Computed values

NaRbO (space group P4/nmm); DFT-PBEsol; density ρ: 3.90 g/cc
NpRh3 (space group Pm-3m); DFT-PBE; density ρ: 13.95 g/cc; formation energy with respect to competing phases: -132 meV atom⁻¹; E_coh: 5.99 eV per atom; N(E_F): 2.76 per eV per atom
Al8Mn4Zr (space group I4/mmm); DFT-r2SCAN; density ρ: 4.51 g/cc; formation energy with respect to competing phases: 33 meV atom⁻¹; E_coh: 3.99 eV per atom; N(E_F): 0.48 per eV per atom
TcPbO3 (space group Imma); DFT-PBEsol; density ρ: 9.52 g/cc
Mn2Bi2Se5 (space group R-3m); DFT-r2SCAN; density ρ: 6.03 g/cc; formation energy with respect to competing phases: 20 meV atom⁻¹; E_coh: 3.27 eV per atom
MgPdIn (space group P4/mbm); r2SCAN+rVV10; density ρ: 7.00 g/cc; formation energy with respect to competing phases: 25 meV atom⁻¹; E_coh: 3.48 eV per atom; N(E_F): 0.35 per eV per atom
WRuB (space group Pmma); DFT-r2SCAN; density ρ: 14.17 g/cc; E_coh: 7.05 eV per atom; N(E_F): 0.53 per eV per atom
Zr4HgF2 (space group P-3m1); DFT-r2SCAN; density ρ: 7.33 g/cc; formation energy with respect to competing phases: 107 meV atom⁻¹; E_coh: 5.03 eV per atom; N(E_F): 0.27 per eV per atom